hybrid DFT (HSE06) run on c-BAs, Cu on B's site, in its lowest form at each charge (remark: not checked against measurements) finished: (-1/-2) double acceptor level above the valence band = 1.00 eV, pressure coefficient of the (-1/-2) charge transition level with respect to the valence band edge = 1 meV/GPa, pressure coefficient of the (-1/-2) transition level relative to the conduction band, as depth below the CBM = -7 meV/GPa
hybrid DFT (HSE06) run on hexagonal La2O3 (P-3m1), Cu on La's site (remark: less sure for a partly filled d or f shell; r2SCAN misplaces the host's 4f levels; a charge may not be stable; a lower state may be missing; the host's gap may be too narrow; this method missed its lab check) finished: (-2/-4) transition level above the valence band = 5.02 eV, (-2/-4) transition level below the conduction band = 0.21 eV
DFT (r2SCAN) run on 4H-carborundum, vanadium-for-Si substitution neighboring a Sc-for-Si substitution, on the quasi-cubic site of Si and the quasi-cubic site of Si, net spin 1 μB at charge +1 and 0 μB at charge 0, in a metastable form at charge 0 (remark: one charge would lose its carrier to a band; this method missed its lab check) finished: (+1/0) donor level above the valence band = -0.15 eV, (+1/0) donor level below the conduction band = 2.76 eV
DD-RSH-CAM run on wurtzite beryllia (P63mc), P-for-Be substitution (P_Be) (remark: an unsure finite-size correction; the host's gap may be too wide) finished: (-3/-5) transition level above the valence band = 10.09 eV, (-3/-5) transition level below the conduction band = 1.57 eV
DD-r²SCAN run on wurtzite ZnO (P63mc), Ag on Zn's site next to Li on Zn's site, in its lowest form at each charge (remark: the pair may not be bound; not checked against measurements) finished: (-1/-2) double acceptor level above the valence band = 2.16 eV, pressure coefficient of the (-1/-2) charge transition level with respect to the valence band edge = 8 meV/GPa, pressure coefficient of the (-1/-2) transition level relative to the conduction band, as depth below the CBM = 7 meV/GPa
DD-RSH-CAM run on tetragonal AlGaSb2 (P-4m2), Cu-for-Ga substitution (Cu_Ga), an ordered alloy (remark: spin-orbit coupling matters here, and is left out; may be too deep; less sure for a partly filled d or f shell; a charge may not be stable; this method missed its lab check) finished: (-1/-2) double acceptor level above the valence band = 0.49 eV, (-1/-2) double acceptor level below the conduction band = 0.67 eV
r²SCAN+rVV10 with HSE06 band edges + a hydrogenic model with r²SCAN's band mass run on galena (lead sulphide) (Fm-3m), Al-for-Pb substitution (Al_Pb) (remark: spin-orbit coupling matters here, and is left out; this method missed its lab check) finished: (+1/0) donor level above the valence band = 0.80 eV, (+1/0) donor level below the conduction band = 0.00 eV
DD-r²SCAN run on α-aluminium oxide, Si–Ga complex (Si_Al–Ga_Al), in its lowest form at each charge (remark: its two charges lie on unlike sites or axes; not checked against measurements) finished: (+1/-1) transition level above the valence band = 8.49 eV, pressure coefficient of the (+1/-1) charge transition level with respect to the valence band edge = 34 meV/GPa, pressure coefficient of the (+1/-1) transition level relative to the conduction band, as depth below the CBM = 16 meV/GPa
G₀W₀@r²SCAN + r²SCAN relaxation energies run on YAG (yttrium aluminum garnet), Ag-for-Y substitution (Ag_Y) (remark: less sure for a partly filled d or f shell; the host's gap may be too narrow; not converged with the cell's size; not checked against measurements) finished: (0/-1) acceptor level above the valence band = 2.02 eV, (-1/-2) double acceptor level above the valence band = 3.23 eV
DFT (r2SCAN) run on monoclinic zirconium oxide, Pd-for-Zr substitution (Pd_Zr), net spin 1 μB at charge +1 and 0 μB at charge 0 (remark: the same atoms are lower as another defect; the host itself traps this carrier about as well; this method missed its lab check) finished: (+1/0) donor level above the valence band = 0.02 eV, (+1/0) donor level below the conduction band = 4.14 eV
DFT (r2SCAN) run on monoclinic hafnium dioxide, H–vacancy complex (H_i–V_Hf), net spin 1 μB at charge 0 and 0 μB at charge -1 (remark: this method missed its lab check) finished: (0/-1) acceptor level above the valence band = 0.96 eV, (0/-1) acceptor level below the conduction band = 3.62 eV
PBEsol on r²SCAN geometries run on interstitial Ir in amorphous SrTiO3, mean over cells' lowest sites (remark: not checked against measurements; a learned potential made the glass) finished: (+3/+1) transition level above the valence band = 1.29 eV, (+1/-1) transition level above the valence band = 2.31 eV
hybrid DFT (HSE06) run on InGaZnO4 (P2/m), N on O's site next to a vacancy of Zn, with its cations ordered, on the O site with 2 Ga + 2 Zn neighbours at a mean 2.03 Å, net spin 0 μB at charge -1 and 1 μB at charge -2, in a metastable form at charge -1 (remark: one charge is never the lowest (negative U); a lower electronic state was found) finished: (-1/-2) double acceptor level above the valence band = 0.76 eV, (-1/-2) double acceptor level below the conduction band = 2.26 eV
hybrid DFT (HSE06) run on stibnite Sb2S3 (Pnma), Au on Sb's site, on the 4c site with 6 S neighbours at a mean 2.84 Å (remark: spin-orbit coupling matters here, and is left out; less sure for a partly filled d or f shell) finished: (+2/0) transition level above the valence band = 0.34 eV, (+2/0) transition level below the conduction band = 1.49 eV, (0/-2) transition level above the valence band = 0.77 eV, (0/-2) transition level below the conduction band = 1.07 eV
r²SCAN+rVV10 with HSE06 band edges run on cubic CdMg3Te4 (P-43m), N interstitial (N_i), an ordered alloy (remark: a lower state may be missing; spin-orbit coupling matters here, and is left out; the host's gap may be too narrow) finished: (+1/0) donor level above the valence band = 0.74 eV, (+1/0) donor level below the conduction band = 2.01 eV, (0/-1) acceptor level above the valence band = 1.29 eV, (0/-1) acceptor level below the conduction band = 1.47 eV
hybrid DFT (HSE06) run on hafnium zirconate (Pc), La-for-Zr substitution (La_Zr), net spin 3 μB at charge +2 and 2 μB at charge +1 (remark: the same atoms are lower as another defect; the spin is unsure; the host itself traps this carrier about as well) finished: (+2/+1) double donor level above the valence band = 0.47 eV, (+2/+1) double donor level below the conduction band = 5.15 eV
DD-r²SCAN run on β-Si3N4 (P63/m), Al on Si's site next to interstitial H, net spin 1 μB at charge -1 and 0 μB at charge -2 (remark: one charge is never the lowest (negative U); it has rearranged away from the named sites; the pair isn't bound at some charges) finished: (-1/-2) double acceptor level above the valence band = 3.85 eV, (-1/-2) double acceptor level below the conduction band = 3.10 eV
r²SCAN with HSE06 band edges run on monoclinic tungstic oxide (P21/c), Mn-for-W substitution (Mn_W) (remark: less sure for a partly filled d or f shell; the carriers may be the host's own; the host's gap is unsure; this method missed its lab check) finished: (-2/-4) transition level above the valence band = 2.81 eV, (-2/-4) transition level below the conduction band = 0.30 eV
r²SCAN+rVV10+SOC run on 1T-HfS2 (monolayer, free-standing), defect: Sn adatom (remark: a carrier spreads over the cell; such values missed their lab check) finished: (+2/+1) double donor level above the valence band = 0.92 eV, (+2/+1) double donor level below the conduction band = 0.64 eV, Fermi-level position of the +2/+1 charge-state transition, with the vacuum level as zero = -5.72 eV, (+1/0) donor level above the valence band = 1.29 eV, (+1/0) donor level below the conduction band = 0.27 eV, Fermi-level position of the +1/0 charge-state transition, with the vacuum level as zero = -5.35 eV
HISS run on aluminium nitride, vacancy–vacancy complex (V_N–V_Al), net spin 1 μB at charge -1 and 0 μB at charge -2 (remark: this method missed its lab check) finished: (-1/-2) double acceptor level above the valence band = 3.10 eV, (-1/-2) double acceptor level below the conduction band = 3.52 eV
hybrid DFT (HSE06) run on tetragonal AlInP2 (P-4m2), Ru-for-In substitution (Ru_In) (remark: less sure for a partly filled d or f shell) finished: (+1/0) donor level above the valence band = 0.81 eV, (+1/0) donor level below the conduction band = 1.45 eV, (0/-1) acceptor level above the valence band = 1.43 eV, (0/-1) acceptor level below the conduction band = 0.84 eV
hybrid DFT (HSE06) run on Nb_W+C_S complex, two substituents on neighbouring sites, in isolated free-standing monolayer 2H-WS2 (remark: such values missed their lab check) finished: (+1/0) donor level above the valence band = -0.08 eV, (+1/0) donor level below the conduction band = 2.45 eV, Fermi-level position of the +1/0 charge-state transition, with the vacuum level as zero = -6.20 eV, (0/-1) acceptor level above the valence band = 0.82 eV, (0/-1) acceptor level below the conduction band = 1.54 eV, Fermi-level position of the 0/-1 charge-state transition, with the vacuum level as zero = -5.29 eV
DD-RSH-CAM + a hydrogenic model with r²SCAN's band mass run on monoclinic Al7InN8 (Cm), Se-for-N substitution (Se_N), an ordered alloy, on the 2a site with 4 Al neighbours at a mean 1.94 Å (remark: this method missed its lab check) finished: (+1/0) donor level above the valence band = 5.16 eV, (+1/0) donor level below the conduction band = 0.05 eV
DD-RSH-CAM + a hydrogenic model with r²SCAN's band mass run on rock salt lead(II) selenide, F-for-Se substitution (F_Se) (remark: spin-orbit coupling matters here, and is left out; this method missed its lab check) finished: (+1/0) donor level above the valence band = 0.54 eV, (+1/0) donor level below the conduction band = 0.00 eV
DD-RSH-CAM run on MgZnO2 (Pmc21), Ir on Zn's site, an ordered alloy (remark: spin-orbit coupling matters here, and is left out; less sure for a partly filled d or f shell; the host's gap may be too wide) finished: (+3/+2) triple donor level above the valence band = 1.72 eV, (+3/+2) triple donor level below the conduction band = 4.01 eV, (+2/+1) double donor level above the valence band = 2.75 eV, (+2/+1) double donor level below the conduction band = 2.98 eV, (+1/0) donor level above the valence band = 3.92 eV, (+1/0) donor level below the conduction band = 1.81 eV
rev-vdW-DF2 run on Si-for-S substitution in a freestanding 1T-phase ZrS2 monolayer (remark: depends on the cell's size; such values missed their lab check) finished: (+1/0) donor level above the valence band = 0.96 eV, (+1/0) donor level below the conduction band = 0.17 eV, Fermi-level position of the +1/0 charge-state transition, with the vacuum level as zero = -5.63 eV
G₀W₀@r²SCAN + r²SCAN relaxation energies run on rhombohedral BaTiO3 (R3m), interstitial Ni (remark: a lower state may be missing; less sure for a partly filled d or f shell; the host's gap is unsure; not converged with the cell's size; not checked against measurements) finished: (+3/+2) triple donor level above the valence band = 0.81 eV, (+1/0) donor level above the valence band = 3.75 eV
DD-r²SCAN run on beta-Ga2O3 (C2/m), Sb on Ga's site, on the Ga site with 6 O neighbours at a mean 2.00 Å, net spin 1 μB at charge +1 and 0 μB at charge 0 (remark: one charge is never the lowest (negative U)) finished: (+1/0) donor level above the valence band = 4.08 eV, (+1/0) donor level below the conduction band = 1.46 eV
DD-RSH-CAM run on zircon-type ZrSiO4, P interstitial (P_i) (remark: a lower state may be missing; a charge may not be stable; the carriers may be the host's own; this method missed its lab check) finished: (-3/-5) transition level above the valence band = 7.76 eV, (-3/-5) transition level below the conduction band = 0.24 eV
hybrid DFT (HSE06) run on wurtzite CdSe (P63mc), vanadium (V, which isn't a vacancy) on Cd's site (remark: spin-orbit coupling matters here, and is left out; less sure for a partly filled d or f shell; this method missed its lab check) finished: (+1/0) donor level above the valence band = 1.26 eV, (+1/0) donor level below the conduction band = 0.32 eV
r²SCAN+rVV10 with HSE06 band edges + a hydrogenic model with r²SCAN's band mass run on monoclinic arsenic(III) selenide (C2/m), Pb-for-As substitution (Pb_As), on the 4i site with 3 Se neighbours at a mean 2.47 Å (remark: spin-orbit coupling matters here, and is left out; this method missed its lab check) finished: (0/-1) acceptor level above the valence band = 0.00 eV, (0/-1) acceptor level below the conduction band = 1.06 eV
G₀W₀@r²SCAN + r²SCAN+rVV10 relaxation energies run on cristobalite-like germanium(IV) selenide (I-42d), Cu-for-Ge substitution (Cu_Ge) (remark: less sure for a partly filled d or f shell; a charge may not be stable; not converged with the cell's size; not checked against measurements) finished: (+2/0) transition level above the valence band = 0.39 eV